First-principles data

PBEsol predicts that a neutral vacant Mg site (next to 1 In, 7 Mg and 5 Zn) in Mg3ZnIn (No. 12) (30-atom supercell, referenced to the pure elements) has a formation energy of 0.7 eV.

HSE06 gives a neutral Mo-on-Hf antisite defect (9-fold site) in Hf2TaMoSi2 (No. 26) (24-atom supercell, referenced to the pure elements) (remark: doubtful: it includes the strain energy of another functional's geometry) a formation energy of 2.2 eV.

MS-PBEl gives a neutral vacant Ni site in Ru2Ir9Ni (No. 123) (48-atom supercell, referenced to the pure elements) (remark: doubtful: it includes the strain energy of another functional's geometry) a formation energy of 2.0 eV.

r2SCAN+D3(BJ) gives a neutral Sb-on-I antisite in SbSI (C2/m) (36-atom cell, from the pure elements) a formation energy of 2.6 eV.

PET-OMat-S (machine-learned potential) gives a neutral Si vacancy (site 5 of 6) in SnSi6 (C2/m) (42-atom cell, Si-rich) a formation energy of 3.3 eV.

HSE06 gives a neutral vacant Al site (site 4 of 4) in FeAl5 (No. 11) (supercell of 36 atoms, under iron-rich conditions) (remark: doubtful: it includes the strain energy of another functional's geometry) a formation energy of 1.9 eV.

PBEsol gives a neutral vacant Al site in Nb8Al (No. 69) (supercell of 36 atoms, under aluminum-rich conditions) a formation energy of 3.5 eV.

SCAN+rVV10 gives a neutral Ge-on-Ni antisite defect (13-fold site) in dinickel germanide (Ni2Ge) (No. 189) (supercell of 27 atoms, under germanium-rich conditions) (remark: doubtful: it includes the strain energy of another functional's geometry) a formation energy of 0.6 eV.

LDA gives a neutral vacant Zr site (4-fold site) in Zr3PbO8 (No. 121) (24-atom supercell, referenced to the pure elements) (remark: doubtful: it includes the strain energy of another functional's geometry) a formation energy of 17.5 eV.

LDA gives a neutral vacant O site (site 2 of 2) in tritin tetroxide (Sn3O4) (No. 55) (supercell of 42 atoms, under tin-rich conditions) (remark: doubtful: it includes the strain energy of another functional's geometry) a formation energy of 1.6 eV.

HSE06 predicts that a neutral Ta-on-Mo antisite in Ta3Mo (I4/mmm) (32-atom cell, Mo-rich) (remark: doubtful: it includes the strain energy of another functional's geometry) has a formation energy of 0.4 eV.

OFR2 gives a neutral B vacancy (next to 2 N) in B3NPAs (Cm) (24-atom cell, from the pure elements) (remark: doubtful: it includes the strain energy of another functional's geometry) a formation energy of 1.9 eV.

HSE06 gives neutral interstitial Se in Zr5Sb3Se (No. 193) (36-atom supercell, referenced to the pure elements) (remark: doubtful: it includes the strain energy of another functional's geometry) a formation energy of 2.7 eV.

rMS-RPBEl predicts that the neutral He interstitial in bismuth oxide (Bi2O3) (No. 60) (supercell of 40 atoms, under bismuth-rich conditions) (remark: doubtful: it includes the strain energy of another functional's geometry) has a formation energy of 1.0 eV.

r2SCAN+SOC predicts that neutral interstitial Ga in SrAg3Ga (No. 107) (25-atom supercell, referenced to the pure elements) (remark: doubtful: it includes the strain energy of another functional's geometry) has a formation energy of 0.5 eV.

SevenNet-l3i5 (machine-learned potential) predicts that a neutral O vacancy in Ba2CdTeO6 (Fm-3m) (30-atom cell, from the pure elements) has a formation energy of 2.9 eV.